DFT results

orthorhombic silver cadmium bromide Ag2CdBr4 in Fmm2 / r2SCAN / V/N: 32.0 A^3/atom
KInO2 in R-3m, Al substituting for In, 1 in 7 / HSE06 / theoretical widest band gap in the vicinity of the Fermi level: 3.860 eV / theoretical HOMO-LUMO gap: 3.860 eV
Rb2BaSn2Se4 in C2/m, (100) surface, 8.1 Å film / MS2 / E_vac − E_VBM: 4.92 eV
rhombohedral Sn3GeSi2N8 in R3m / PBEsol / theoretical widest band gap in the vicinity of the Fermi level: 1.094 eV / theoretical HOMO-LUMO gap: 1.094 eV
cubic Fe12SiGe3 in Pm-3m / TM / magnetic moment: 1.31 μB per atom
rhombohedral MnFe4 intermetallic in R-3m / r2SCAN / magnetic moment: 2.86 μB per atom
cubic hafnium ruthenium carbide HfRu3C in Pm-3m, tantalum replacing hafnium, substituted fraction x = 1/8 / PBEsol / electronic DOS in a window of about ±0.4 eV centered on the Fermi energy: 0.317 states/eV per atom
monoclinic Pb8S5Se3 in Pm, chlorine replacing sulfur (site 2 of 5), substituted fraction x = 1/10 / PET-MAD-S 1.6 (machine-learned potential) / ΔE_sub: -0.29 eV
hexagonal lanthanum gold arsenide LaAuAs(11-20) slab in P63/mmc, 6.6 Å thick film / r2SCAN / E_surf: 0.87 J m-2
L12 TiRh3, yttrium replacing rhodium, substituted fraction x = 1/24 / LDA (remark: doubtful: it includes the strain energy of another functional's geometry) / ΔE_sub: 1.06 eV
tetragonal Co8Al intermetallic in I4/mmm / BLYP / theoretical E_g: 0.00 eV
monoclinic V3Rh7 intermetallic in C2/m, (110) facet, 14.5 Å thick film / PBEsol / E_surf: 2.96 J m-2
orthorhombic Ag2SnS2Se(100) slab in Cmc21, 18.3 Å thick film / r2SCAN+D3(BJ) / E_vac − E_VBM: 5.50 eV
Al4Hf2ZrC6 in R3m, neutral C vacancy (site 1 of 6), 52-atom cell, from the pure elements / PET-OMAD-S (machine-learned potential) / formation energy E_f: 1.77 eV
rhombohedral Fe3GaAl intermetallic in R-3m, (10-11) facet, 16.7 Å thick film / PBEsol / magnetic moment: 1.06 μB per atom
MoPt2 in Immm, (001) surface, 4.1 Å film / PBEsol / electronic DOS in a window of about ±0.2 eV centered on the Fermi energy: 1.958 states/eV per atom
orthorhombic AgCuIn2Bi2 intermetallic in F222 / PET-MAD-S 1.6 (machine-learned potential) / lowest q = 0 optical phonon frequency ν_opt (minus sign if imaginary): 29.83 1/cm
orthorhombic SrCaAg2 intermetallic in Pmma, neutral vacancy on the strontium sublattice, 32-atom simulation cell, with respect to the elemental phases / r2SCAN / formation energy E_f: 2.02 eV
orthorhombic barium palladium tin antimonide Ba2Pd4SnSb3 in C222, platinum replacing palladium (site 2 of 3), substituted fraction x = 1/12 / PBEsol+DMFT / long-time d-shell moment in the paramagnet (maximum over sites): 0.025 Bohr magnetons / largest equal-time local magnetic moment of any d shell: 0.669 Bohr magnetons
rhombohedral Sc4PdNi2Zn intermetallic in R-3m, (10-10) facet, 3.9 Å thick film / HSE06 (remark: doubtful: it includes the strain energy of another functional's geometry) / E_surf: 1.40 J m-2
Ti2CuAl in P21/m, (001) surface, 22.5 Å film / PBEsol / work function Φ: 4.28 eV
orthorhombic niobium tungsten titanium oxide Nb2WTiO8(100) slab in Cmmm, 10.2 Å thick film / HSEsol / electronic DOS in a window of about ±0.2 eV centered on the Fermi energy: 0.237 states/eV per atom
ZrRuGe in Pnma / SCAN (remark: doubtful: it includes the strain energy of another functional's geometry) / formation energy: -0.88 eV per atom
orthorhombic Ta6W5Al intermetallic in Immm, (001) facet, 6.8 Å thick film / r2SCAN / E_surf: 3.22 J m-2